First-principles data

According to r2SCAN+rVV10//rev-vdW-DF2, SiH3SiH2SiH2(ads) on Mo3Si(110) with Si termination and a precoverage of 8.9 Si/nm² (A = 1.35 nm²) (remark: the same calculation in rev-vdW-DF2 missed its lab check on clean surfaces) has an E_form using SiH4 gas and H2 gas as references of -0.90 eV.

According to LAK on r2SCAN geometries, an O atom (neighbours In at 2.06 Å (which has 4 O), In at 2.12 Å (5 O), In at 2.15 Å (6 O); 2.56 Å from the defect) at an O vacancy with one H 2.3 Å away (charge 0; as H on metal; the missing O was bonded to 3 In; the metals nearest to the vacant site are In at 1.9 Å, In at 2.1 Å, In at 2.2 Å, In at 2.9 Å and In at 3.3 Å) in amorphous In-Zn mixed oxide with a molar In-to-Zn ratio of 5:1 (remark: a learned potential made the glass; it may ionize in a larger cell; this form is never the stable one in HSE06) has a spin-up minus spin-down s-electron count in the atomic PAW sphere of 0.008 electrons and a p component of the local spin magnetization in the PAW sphere of 0.083 electrons.

According to r2SCAN ΔSCF on r2SCAN+rVV10 geometries, an O atom (in C5H7CuO2; bonded to C and Cu) of the adsorbed product of the step Cu(acac)2 → Cu(acac)* + acac* on bare (111)-oriented aluminum surface (0.91 nm⁻² coverage) (remark: not checked against measurements; the product may have lower forms) has a XPS chemical shift of O 1s vs. O bonded to 2 H in H2O(g) (adsorbate-free surface work function added) of -4.24 eV, an initial-state O 1s binding energy shift (vs. O bound to 2 H in gaseous H2O, work function of the adsorbate-free surface added) of 0.78 eV and a final-state (FS) term of the O 1s CLS (ref. O bound to 2 H in H2O gas, adsorbate-free surface WF added) of -5.02 eV.

According to r2SCAN, a Ga atom (bonded to 4 O; 3.41 Å from the defect) at an O vacancy (charge 0; the missing O was bonded to 2 Ga and 1 Zn; nearest metals Ga at 1.5 Å, Ga at 1.5 Å, Zn at 2.1 Å, Zn at 3.0 Å and Zn at 3.4 Å) in amorphous Ga-Zn oxide (Ga:Zn = 1:5) (remark: such values missed their lab check; a learned potential made the glass; the sign means little, as η is near 1) has a C_Q(⁷¹Ga) of -20.6 MHz and an electric field gradient asymmetry parameter of 0.93.

According to transition-state theory on r2SCAN+rVV10, the etch step (*Ge)(*GeH)2Ge(OCH3) + HF(g) → (*Ge)(*GeH)GeF(OCH3) + *GeH2 (HF breaking the Ge-Ge chain bond) on Ge(110):H (1 H per top Ge) (in-plane cell area of 1.36 nm²) (remark: this method missed its lab check on barriers) has a log base 10 of the number of barrier crossings per second per open site from the gas at 25 °C and 1 Torr of -23.0, a log base 10 of the number of barrier crossings per second per open site from the gas at 250 °C and 1 Torr of -11.9, a log base 10 of the number of barrier crossings per second per open site from the gas at 600 °C and 1 Torr of -5.8, a log10 of the rate constant in s⁻¹ for reaction from the adsorbed state at 25 °C of -21.1, a log10 of the rate constant in s⁻¹ for reaction from the adsorbed state at 250 °C of -6.6 and a log10 of the rate constant in s⁻¹ for reaction from the adsorbed state at 600 °C of 1.2.

According to RPBE-D3//r2SCAN+rVV10, atomic nitrogen on fluorine-terminated silicon (111) with one fluorine per top-layer silicon atom (adsorbate density 0.87 nm^-2) (remark: not checked against measurements; an idealized termination) has an E_ads (negative for stable adsorption) of -4.06 eV and an E(adsorbate/surface) − E(surface) − ½E(N2) of 1.00 eV.

At the r2SCAN on r2SCAN+rVV10 geometries level, a surface N atom (bonded to 2 Si, and to B of the adsorbate; 0.2 Å below the adsorbate-free surface's top heavy atom) beside reacted BF3 (split into BF2 (on N and Si) and F (on Si)) on bare (0001) face of beta-Si3N4 (0.67 nm⁻² coverage) (remark: the surface is metastable, as it has a lower form; other products may be lower) shows a Bader atomic charge q(N) in the electronic ground state of -2.27 e and a Bader charge on N in the core-hole state, including the charge of the hole of -1.70 e.

According to ωB97M-V/SMD//B3LYP-D4, the neutral hydrolysis of the B–O bond of the borosilicate glass model cluster B(OH)2–OSi(OH)3 in water (extra explicit H2O: 6, medium: pure water, mechanism: associative) (remark: this method missed its lab check; the change with temperature is unreliable) has a maximum Gibbs energy rise from the reactants or any minimum to a later transition state at 80 °C of 53.5 kJ mol⁻¹, a lg(k/s⁻¹) per bond from Eyring theory in pure H2O at 80 °C of 5.0, a maximum Gibbs energy rise from the reactants or any minimum to a later transition state at 160 °C of 70.8 kJ mol⁻¹ and a lg(k/s⁻¹) per bond from Eyring theory in pure H2O at 160 °C of 4.4.

According to HSE06, Ga-site Be next to a Ga vacancy in hexagonal GaN (charge-state-specific ground-state geometry) (remark: the pair may not be bound; not checked against measurements) has a hydrostatic strain-induced shift in formation energy for charge state q = -3 at ΔV/V = -1.5%, with EF at the valence band maximum of -48 meV, a hydrostatic strain-induced shift in formation energy for charge state q = -3 at ΔV/V = +1.5%, with EF at the valence band maximum of 24 meV, a formation enthalpy change of the defect in charge state -3 with -2% equibiaxial strain in the (001) plane, Fermi energy at the valence-band edge of -331 meV, a formation enthalpy change of the defect in charge state -3 with +2% equibiaxial strain in the (001) plane, Fermi energy at the valence-band edge of -298 meV, a change in defect formation energy at -1% strain under uniaxial stress along [100] for charge state -3, most favorable orientation, Fermi level at the VBM of -171 meV and a change in defect formation energy at +1% strain under uniaxial stress along [100] for charge state -3, most favorable orientation, Fermi level at the VBM of -92 meV.

At the rev-vdW-DF2 level, an ordered monolayer of the phosphonic acid C4H11O3P (R-PO(OH)2 → RPO3H* + H*, R = butyl, H* on a surface anion) on uncoated rutile-phase TiO2(110) (surface density 2.61 molecules per nm², 1 in each cell) (remark: this kind of calculation missed its lab check; sensitive to the slab's thickness; such changes were mostly too negative) shows a coating-induced vacuum level shift without band bending of -1.19 eV.

At the DD-PBE0 on HSE06 geometries level, Y-site Ca next to Y-site Si in cubic O3Y2 (Ia-3) (charge -1, spin 1/2, on the Y site with 6 O at a mean 2.28 Å and the Y site with 6 O at a mean 2.28 Å, about C1 symmetry, nucleus: O with 4 Y at 2.22 to 2.37 Å, 2.37 Å from the atom with the most spin) (remark: this charge is never the stable one) shows an isotropic part of the ¹⁷O hyperfine tensor of -17.4 MHz, a ¹⁷O dipolar hyperfine coupling T (A∥ = a_iso + 2T) of -3.16 MHz, an e²qQ/h for ¹⁷O of -0.94 MHz and a Voronoi spin population of the atom of 0.061 electrons.

According to ωB97M-V/C-PCM//B3LYP-D4, the aqueous cleavage of the Al-N bond of Al(OH)2(H2O)-NH2 (a cluster model of AlN) by HBr (3 further explicit waters, etchant at 1 mol/L, its parts already together, a path on which the metal first binds the new group) (remark: this method missed its lab check; the change with temperature is unreliable; the metal has fewer neighbors than in many solids, so may react far more easily than its film; the metal may hold too few waters; ωB97M-V's barriers on metals are below measured ones) has a per-bond log10 TST rate (rate in s⁻¹) for 1 M preassociated etchant at T = 80 °C of 4.8.